[PBE] Sr2HfPbO6 (space group Fm-3m): Poisson's ratio (Hill average) = 0.279, longitudinal speed of sound in a polycrystal = 5.640 km/s, transverse speed of sound in a polycrystal = 3.124 km/s, elastic Debye temperature = 421.0 K
[vdW-DF-cx+U] cubic hafnia (space group Fm-3m), with the lattice vectors of CeO2: Poisson's ratio (Hill average) = 0.280 [measured: unstrained HfO2 (phase not stated): Poisson's ratio = 0.2]
[optB88-vdW] cubic Al3Rh (space group Pm-3m): Poisson's ratio (Hill average) = 0.365, longitudinal speed of sound in a polycrystal = 5.932 km/s, transverse speed of sound in a polycrystal = 2.739 km/s, elastic Debye temperature = 373.8 K
[r2SCAN] antifluorite K2ReCl6 (space group Fm-3m) (remark: not the ground state): Poisson's ratio (Hill average) = 0.274, longitudinal speed of sound in a polycrystal = 3.032 km/s, transverse speed of sound in a polycrystal = 1.692 km/s, elastic Debye temperature = 188.0 K
[r2SCAN] gallium(III) phosphide: Poisson's ratio (Hill average) = 0.225, Vickers hardness (empirical estimate) = 8.947 GPa, longitudinal speed of sound in a polycrystal = 6.362 km/s, transverse speed of sound in a polycrystal = 3.790 km/s, elastic Debye temperature = 458.1 K [measured: Poisson's ratio = 0.31 (single crystal), Knoop hardness = 9.45 GPa (25 g load, varies by ±1550 MPa with indenter orientation), longitudinal speed of sound = 6.32 km/s (298 K), transverse speed of sound = 3.75 km/s, Debye temperature = 450 K (zincblende, 0 K)]
[PBE] rock-salt indium(III) nitride (space group Fm-3m), with the lattice vectors of ScN: Poisson's ratio (Hill average) = 0.289, longitudinal speed of sound in a polycrystal = 7.067 km/s, transverse speed of sound in a polycrystal = 3.851 km/s, elastic Debye temperature = 567.6 K [measured: unstrained InN (wurtzite, P63mc): Debye temperature = 660 K (calorimetric, calorimetry)]
[WC] ZrSiO4 (space group F-43m): Poisson's ratio (Hill average) = 0.411, longitudinal speed of sound in a polycrystal = 7.815 km/s, transverse speed of sound in a polycrystal = 3.035 km/s, elastic Debye temperature = 358.4 K [measured: ZrSiO4 (zircon, I41/amd): Poisson's ratio = 0.25 (298 K), transverse speed of sound = 4.828 km/s (single crystal, 298 K, Hill average from single-crystal elastic constants, ultrasonic pulse), Debye temperature = 725 K (derived from elastic constants); ZrSiO4 (zircon, metamict): longitudinal speed of sound = 8.308 km/s (single crystal, 298 K, metamict (radiation-damaged), Hill average from single-crystal elastic constants, ultrasonic pulse)]
[PBEsol] Ru3Sb (space group Pm-3m): Poisson's ratio (Hill average) = 0.368, longitudinal speed of sound in a polycrystal = 5.487 km/s, transverse speed of sound in a polycrystal = 2.504 km/s, elastic Debye temperature = 341.7 K
[PBE] cubic GeO3Ti (space group Pm-3m): Poisson's ratio (Hill average) = 0.301, longitudinal speed of sound in a polycrystal = 7.818 km/s, transverse speed of sound in a polycrystal = 4.175 km/s, elastic Debye temperature = 612.3 K
[r2SCAN] RbCdBr3 (space group Pm-3m): Poisson's ratio (Hill average) = 0.304, longitudinal speed of sound in a polycrystal = 3.289 km/s, transverse speed of sound in a polycrystal = 1.746 km/s, elastic Debye temperature = 180.2 K
[PBEsol] orthorhombic Cu2TaTi (space group Pmmm): Poisson's ratio (Hill average) = 0.355, longitudinal speed of sound in a polycrystal = 4.752 km/s, transverse speed of sound in a polycrystal = 2.251 km/s, elastic Debye temperature = 312.0 K
[PBEsol] cubic O3SnZr (space group Pm-3m): Poisson's ratio (Hill average) = 0.301, longitudinal speed of sound in a polycrystal = 6.695 km/s, transverse speed of sound in a polycrystal = 3.570 km/s, elastic Debye temperature = 492.7 K